r2SCAN gives Sn at the coincidence interface of Mo(110) with TiN(001) (substituting for Mo 3.2 Å from the interface plane, one solute atom per 0.84 nm², matched at 12:10 surface cells, rotated by 26.2°, TiN strained by -1.9% and -4.1%) (remark: not checked against measurements; an idealized interface, with no sites tried inside the TiN) an E_seg relative to a substitutional site in bulk Mo (negative if bound) of -0.57 eV.
PBEsol on r2SCAN+rVV10 geometries gives tetragonal (P4mm) PbTiO3(001) sandwiched between RuO2-terminated SrRuO3(001) electrodes under short-circuit conditions (17 cation planes thick, ending in PbO, cubic perovskite SrRuO3 strained to fit the film, abrupt single-domain model, with Sr in place of all the outermost cations at its top interface, at the bottom electrode) (remark: the same calculation in r2SCAN+rVV10 missed its lab check; carriers spilled into the film in r2SCAN+rVV10, so barriers and fields reflect a pinned band edge, not the interface; sensitive to spin; a band edge is near the Fermi level in r2SCAN+rVV10, so carriers may spill into the film; includes any change in the interface's bonding) a ΔΦB for electrons (P away from electrode − P toward electrode) of 0.90 eV.
PBE0-D3(BJ)//ωB97X-D3(BJ) gives the gas-phase dissociative ionization e⁻ + HfCl3(OtBu) → HfCl3⁺ + OtBu + 2 e⁻ (remark: not checked against measurements) a thermochemical threshold at 0 K of 13.12 eV.
PBEsol + dilute-defect thermodynamics gives an Al_{i} center in cubic Al2Sc (Fd-3m, #227) (Al-Sc dumbbell on the Sc site, approximately along ⟨1-11⟩) (remark: not checked against measurements) an apparent defect formation energy at 300 °C, stoichiometric composition of 3.63 eV, an apparent activation energy of defect formation at 300 °C for a 0.2 at.% Al excess of 3.16 eV and an apparent activation energy of defect formation at 300 °C for a 0.2 at.% Sc excess of 4.11 eV.